[r²SCAN on HSE06 geometries] 4H-CSi, complex of a phosphorus atom occupying a silicon lattice site and a scandium atom occupying a silicon lattice site (P(Si)–Sc(Si)), 4H polytype, charge +1, spin 1/2, on the quasi-cubic site of Si and the quasi-cubic site of Si, about C1 symmetry, nucleus: Si with 4 C at 1.87 to 1.88 Å, 1.87 Å from the atom with the most spin (remark: the isotropic part lacks core polarization): ²⁹Si isotropic hyperfine coupling constant = 23.1 MHz, anisotropic ²⁹Si hyperfine constant b (A∥ = a + 2b) = -0.81 MHz